Computed values

Task: estimate the r2SCAN+rVV10 result for the (100) surface of tetragonal BeZn<sub>3</sub>S<sub>4</sub> (beryllium zinc sulfide) (I-42m) (t<sub>film</sub> = 5.2 Å).
Answer: VBM depth below vacuum 6.4 eV

Task: estimate the SOGGA result for the (110) surface of ZnGeN2 (I-42d) (8.0 Å film).
Answer: VBM depth below vacuum 5.7 eV